First-principles data

Within DFT (r2SCAN), Ga4AgBa2Ge3 in P-4m2 is found to have an absorption cross section per unit volume of a small sphere in water from 400 to 700 nm of 13 μm²/μm³ and an absorption cross section per unit volume of a small sphere in water from 700 to 1350 nm of 4.7 μm²/μm³.

Within r2SCAN+U, Fe14Sr14O39 in P1 is found to have an energy offset ΔE to the next same-spin valence band of 0.22 eV.

AuMo2Ta3 in P4/mmm was studied in DFT (r2SCAN), where its Fermi-level density of states equals 0.95 per eV per atom.

Within DFT (r2SCAN), AlAgLa in C2/m is found to have an elastic constant C46 of 6.6 GPa.

Within DFT (r2SCAN), PdY6P2Se3 in C2/m is found to have a color coordinate L* of 54, an a* of 1, a CIELAB yellow-blue coordinate b* of -7 and a colour coordinate C* (CIELAB) of 7.

CsCaTaS4 in P21/m was studied in r2SCAN+rVV10, where its formation energy per atom equals -1.7 eV per atom.

In2RaF8 in C2/m was studied in DFT (r2SCAN), where its calculated minimum direct band gap equals 4.49 eV and its calculated fundamental gap including spin–orbit effects equals 4.50 eV.

Within DFT (r2SCAN), Al4Pt4Ba3 in Cmcm is found to have a 5p orbital population per Ba atom (occupied states) of 6.0, an occupied Ba 5p band center relative to the Fermi level of -13.91 eV, a 5d orbital population per Pt atom (occupied states) of 9.2, an occupied Pt 5d band center relative to the Fermi level of -3.40 eV, a 3p orbital population per Al atom (occupied states) of 2.3 and an occupied Al 3p band center relative to the Fermi level of -3.40 eV.

Within DFT (r2SCAN), Ga2CuRh3Mg3 in P-62m is found to have a mean atomic volume of 15 Å^3/atom.

Within r2SCAN shifted to the HSE06 gap, Zn2FeCaH8 in P-3 is found to have a n(0) of 2.22, an ε_inf of 4.92, an index of refraction at 589 nm of 2.29, a long-wavelength refractive-index anisotropy of 0.009, a birefringence at 589 nm of 0.009 and an Abbe no. of 23.

In6NiMgBa2 in R-3m was studied in DFT (r2SCAN), where its product of resistivity and electron mean free path along the least favourable axis equals 35.8 ×10⁻¹⁶ Ω m².

Within DFT (r2SCAN), Sr2AuSi3 in Fmmm is found to have an interband part of Im ε(ω) at a photon energy of 3 eV of 12 and an interband part of Im ε(ω) at a photon energy of 5 eV of 6.7.